Simulation summary

At the r2SCAN+rVV10 level, a ferroelectric Pca2_1 Hf0.5Zr0.5O2(001) film sandwiched between Ti-terminated TiN(111) electrodes under short-circuit conditions (8 cation planes thick, ordered alloy, rock-salt TiN strained to fit the film, abrupt single-domain model, polarization counted from cubic fluorite, with 1/2 O removed and 1/2 F added for each outermost cation at its top interface, polarized toward the top interface, at the interface that the polarization points away from) (remark: not checked against measurements) shows an areal density of contacts from the film's Hf to the electrode's Ti of 12.6 per nm², a shortest length of contacts from the film's Hf to the electrode's Ti of 2.94 Å and a mean length of contacts from the film's Hf to the electrode's Ti of 3.40 Å.